Calculated properties

An atomically thin sheet of chromium platinum selenide CrPtSe4 was studied in DFT (PBE) (remark: doubtful: the cell and its end members may not have kept one structure), where its enthalpy of mixing from the two-dimensional end members CrSe2 and PtSe2 of the same structure type equals 52.15 meV per atom.